Compound, Space group, Case, Functional, Result
hafnium titanium nitride Hf4Ti3N7, "R-3m, #166", "P at the N position (P(N)) (site 3 of 4), 14.3% P", r²SCAN, lattice parameter a 3.175 Å; unit-cell parameter c 55.42 Å; mean distance between the dopant and its 6 nearest neighbours 2.543 Å; volume change per atom 7.311 %
ZrCaNP(11-20), "R3m, #160", 3.5 Å film, BLYP, E_vac − E_CBM 2.1 eV
Ge2PBr, "Pmn2_1, #31", -, vdW-DF-cx, computed bandgap 1.1 eV
SbTaSe4, Cm, "sheet, 2 layers", PBE+D3(BJ), work function Φ 5.4 eV